First-principles data

crystal	space group	method	effective mass of electrons [m_0]
ordered Ga<sub>0.75</sub>Al<sub>0.25</sub>Sb<sub>0.75</sub>As<sub>0.25</sub>	Pm	TASK	0.05
ordered Mg<sub>0.4</sub>Zn<sub>0.6</sub>S<sub>0.2</sub>Se<sub>0.8</sub>	R3m	DFT-PBEsol	0.13